Si0.5Ge0.5(100)-(2×1), with one Cl on each dimer atom, one impact of a neutral 25 eV Xe atom, incident along the normal, on a line that passes 0.53 Å from Cl 2.0 Å above the top and 1.22 Å from Ge at the top, slab at 0 K, at the moment of the greatest force on the projectile
functional: r2SCAN molecular dynamics
remark: the slab is thin for this impact; one trajectory, not a mean
projectile depth below the topmost host atom (negative if above): -3.51 Å